Computed values

clean Ir(111), band of the skeletal bend at C bonded to three Ir and O (mixed with the antisymmetric Ir-C stretch of C bonded to three Ir and O; skeletal bend at Ir bonded to C and 9 Ir; one mode per cell) at the reacting site after the step CoCp(CO)2 → Co(C5H5)(CO)* + CO*, 1.0 nm² surface cell by r²SCAN+rVV10 (remark: the product may have lower forms) -> share of the assigned vibration in the band 38 %
OH-terminated α-cristobalite SiO2(101) with 4.9 single Si-OH groups per nm², band of the bend of OH bonded to Si (mixed with the Si-O stretch of OH bonded to Si; motion of the slab's own bonds; 2 modes per cell) at the reacting site before the step O-H* + HfI4 → O-HfI3* + HI, 1.6 nm² surface cell by r²SCAN+rVV10 -> share of the assigned vibration in the band 60 %
Si(100)-(2×1), with one H on each dimer atom, band of the antisymmetric deformation of CH3 bonded to O (mixed with the antisymmetric deformation of CH3 bonded to C; umbrella of CH3 bonded to O; 2 modes per cell) at the reacting site after the step Si-H* + Hf(MeCp)2Me(OMe) → Si-Hf(MeCp)2(OMe)* + CH4, 1.2 nm² cell by r²SCAN+rVV10 (remark: the product may have lower forms) -> share of the assigned vibration in the band 44 %
(2×1)-reconstructed Ge(100) surface with each dimer capped by one SH and one H and all SH on the same side of the row, band of the rock of CH3 bonded to N (mixed with the antisymmetric deformation of CH3 bonded to N; the highest in wavenumber of 3 such; 3 modes per cell) at the reacting site after the step S-H* + Hf(NMe2)4 → S-Hf(NMe2)3* + HNMe2, 1.3 nm² surface cell by r²SCAN+rVV10 (remark: the product may have lower forms) -> share of the assigned vibration in the band 61 %
bare Mo(110), band of the bend of CH bonded to two C and Mo (mixed with the C-C stretch of CH bonded to two C and Mo; bend of CH bonded to two C and two Mo; the highest in wavenumber of 3 such; one mode per cell) at the reacting site after the step C5H5* → C5H4* + H* (earlier: Cp is adsorbed alone), 1.1 nm² cell by r²SCAN+rVV10 (remark: the product may have lower forms) -> share of the assigned vibration in the band 42 %
amorphous InGaZnO4 with 6.9 OH/nm², band of the bend of OH bonded to two Zn (mixed with the bend of OH bonded to Ga; the higher in wavenumber of 2 such; one mode per cell) at the reacting site before the step O-H* + O-SiH3* → (O)2SiH2* + H2 (earlier: SiH3(NiPr2) binds at O-H and loses NiPr2 as HNiPr2), 1.2 nm² surface cell by r²SCAN+rVV10 (remark: one small patch, and a learned potential made the glass) -> share of the assigned vibration in the band 63 %
(0001)-oriented α-Al2O3 with a hydroxylated surface (15.3 bridging OH sites/nm²), band of the rock of CH3 bonded to Al (the higher in wavenumber of 2 such; 2 modes per cell) at the reacting site after the step O-SiMe3* + AlMe3 → O-AlMe2* + SiMe4 (earlier: SiMe3(NMe2) binds at O-H and loses NMe2 as HNMe2), 1.4 nm² surface cell by r²SCAN+rVV10 (remark: the product may have lower forms) -> share of the assigned vibration in the band 50 %
clean W(110), band of the rock of CH3 bonded to Si (mixed with the rock of CH3 bonded to Si and W; the lower in wavenumber of 2 such; one mode per cell) at the reacting site after the step SiMe3(NMe2) → SiMe3* + NMe2*, 1.1 nm² surface cell by r²SCAN+rVV10 (remark: the product may have lower forms) -> share of the assigned vibration in the band 67 %
Ru(0001)-(2×2)-O (hcp hollow, 1/4 ML), band of the skeletal bend at N bonded to two C, Ru and Ti (mixed with the Ti-N stretch of N bonded to two C, Ru and Ti; the higher in wavenumber of 2 such; one mode per cell) at the reacting site after the step Ti(NMe2)4 → Ti(NMe2)3* + NMe2*, 1.0 nm² surface cell by r²SCAN+rVV10 (remark: the product may have lower forms) -> share of the assigned vibration in the band 30 %